First-principles data

r2SCAN meta-GGA gives Na₇Lu₈AuS₁₆ [P2] a density ρ of 5.36 g/cm³, a decomposition energy (negative if stable) of 21 meV atom⁻¹ and a cohesive energy (E_coh) of 4.91 eV/atom.